First-principles data

According to HSE12s, the (001) surface plane of RbNaCdO2 [C2/c] (9.6 Å thick) has a calculated min. direct gap of 2.633 eV.
According to HSE06, the (100) surface of InAl2AsSb2 [Imm2] (10.8 Å film) has a calculated min. direct gap of 1.630 eV.